DFT results

Task: estimate the r2SCAN+rVV10 result for CsCuAu2S2 [C2/m].
Answer: calculated band gap 0.15 eV

Q: What does DFT-PBEsol give for sodium lanthanum sulfide (NaLaS2) [P2/m]?
A: The magnetic moment is 0.00 μB per atom.

Task: estimate the VASP (PBE, rigid bands) result for Br|Si3|Br with 12×10¹² electrons per cm².
Answer: Stark shift of the gap -24 meV and capacitance-equivalent thickness 1.47 nm

Task: estimate the DFT-r2SCAN result for CsScCl2F2 [P4/mmm].
Answer: electronic permittivity by r2SCAN 2.68

Q: What does DFT-r2SCAN give for Mn3Ni4Sb3 [P3m1]?
A: The formation energy is -0.30 eV per atom.

Task: estimate the B3LYP-D3(BJ) saddle energies with OrbMol vibrations in transition-state theory result for SiH2(N1CCCC1)2, 100 °C.
Answer: log10 of the selectivity for oxide 9.37

Task: estimate the RPBE adsorption energies and vibrations in a desorption rate by detailed balance result for Rh3Au/Ir(111) at +1.5% strain, 110 °C.
Answer: desorption temperature 445 K

Task: estimate the DFT-r2SCAN result for BaCaPd [P4/nmm].
Answer: calculated band gap 0.00 eV